| Compound | Symmetry | Method | Minimum first-shell distance around Ge [Å] | Longest Ge–neighbour distance in the first coordination sphere [Å] |
|---|---|---|---|---|
| Mg2GeSiN4 | Pc | GGA-PBE | 1.856 | 1.883 |
| Pt₃PdGe₂Si₂ | Pm, No. 6 | r²SCAN | 2.482 | 2.957 |